- GaN in P63mc, wurtzite structure, in shear on (11-20) along [0001], other stresses relaxed: r²SCAN stiffness of the softest long-wavelength acoustic mode at a shear strain of 21% 46.0 GPa, stiffness of the softest long-wavelength acoustic mode at a shear strain of 31.5% 1.2 GPa
- tungsten disilicide in I4/mmm, #139, C11b phase, tensile loading in the [001] direction with the other stresses relaxed, hydrostatic pressure fixed at 8 GPa, stress and strain measured from the hydrostatically loaded state: r²SCAN minimum eigenvalue of the acoustic tensor at 5% tensile strain 172.6 GPa, minimum eigenvalue of the acoustic tensor at 7.5% tensile strain 145.5 GPa
- lithium tantalate in R3c, #161, LiNbO₃-type phase, compressed in the [10-10] direction under uniaxial stress conditions: r²SCAN stiffness of the softest long-wavelength acoustic mode at 12% compressive strain 40.8 GPa, stiffness of the softest long-wavelength acoustic mode at 16% compressive strain 16.4 GPa
- RuAl in Pm-3m, in biaxial tension in (111), equal strains in the plane, free along its normal: r²SCAN (remark: run without spin, though a magnetic state lies lower at the highest stress; past the first instability in r2SCAN) lowest Christoffel eigenvalue ρv² over all propagation directions (10% biaxial strain) 37.6 GPa, lowest Christoffel eigenvalue ρv² over all propagation directions (16% biaxial strain) 0.8 GPa
- iridium in Fm-3m, #225, under (111)[1-10] shear, all other stress components relaxed: r²SCAN stiffness of the softest long-wavelength acoustic mode at a shear strain of 10.5% 105.8 GPa
- rhodium in Fm-3m, #225, (111)[11-2] shear test under a steady hydrostatic tensile preload of 2 GPa, otherwise free to deform, stress and strain zeroed after preloading: r²SCAN stiffness of the softest long-wavelength acoustic mode at a shear strain of 12.2% 27.4 GPa
- silicon in Fd-3m, #227, under (110)[001] shear, all other stress components relaxed: r²SCAN stiffness of the softest long-wavelength acoustic mode at a shear strain of 28% 5.9 GPa
- nickel monoaluminide in Pm-3m, #221, under [110] uniaxial tensile stress: r²SCAN (remark: past the first instability in r2SCAN) minimum eigenvalue of the acoustic tensor at 10% tensile strain 5.7 GPa, minimum eigenvalue of the acoustic tensor at 12.5% tensile strain -1.0 GPa, minimum eigenvalue of the acoustic tensor at 20% tensile strain -13.3 GPa
- aluminum in Fm-3m, #225, [11-2] shear on (111) at fixed hydrostatic p = 8 GPa, other σ_ij relaxed, σ and ε taken with respect to the unsheared state at p: r²SCAN stiffness of the softest long-wavelength acoustic mode at a shear strain of 10.5% 19.3 GPa, stiffness of the softest long-wavelength acoustic mode at a shear strain of 14% 9.9 GPa
- nickel monosilicide in Pnma, #62, MnP-type cell with c > a > b, balanced biaxial tensile strain in (001), normal direction unconstrained: r²SCAN lowest Christoffel eigenvalue ρv² over all propagation directions (9% biaxial strain) 12.6 GPa
- titanium nitride in Fm-3m, #225, under [100] uniaxial tensile stress: r²SCAN (remark: past the first instability in r2SCAN) minimum eigenvalue of the acoustic tensor at 10% tensile strain 81.7 GPa, minimum eigenvalue of the acoustic tensor at 12.5% tensile strain 35.6 GPa
- gallium arsenide in F-43m, #216, uniaxial strain ε_zz, z ⊥ (100), ε_xx = ε_yy = ε_xy = 0: r²SCAN minimum eigenvalue of the acoustic tensor at 27% tensile strain 9.0 GPa
- hafnium oxide in P2₁/c, #14, baddeleyite, a < b < c, β = 100°, (001) biaxial loading, ε_xx = ε_yy > 0, σ_zz = 0 with z normal to the plane: r²SCAN lowest Christoffel eigenvalue ρv² over all propagation directions (5.5% biaxial strain) 43.4 GPa
- ruthenium in P6₃/mmc, #194, under [0001] uniaxial tensile stress: r²SCAN (remark: past the first instability in r2SCAN) minimum eigenvalue of the acoustic tensor at 7.5% tensile strain 121.8 GPa, minimum eigenvalue of the acoustic tensor at 10% tensile strain 98.3 GPa, minimum eigenvalue of the acoustic tensor at 15% tensile strain 36.6 GPa
- MoSi2 in I4/mmm, C11b structure, under a constant hydrostatic pressure of 8 GPa, in shear on (110) along [1-11], other stresses relaxed, stress and strain counted from the hydrostatic state: r²SCAN stiffness of the softest long-wavelength acoustic mode at a shear strain of 21% 55.9 GPa
- germanium in Fd-3m, #227, under [221] uniaxial tensile stress: r²SCAN minimum eigenvalue of the acoustic tensor at 17.5% tensile strain 6.2 GPa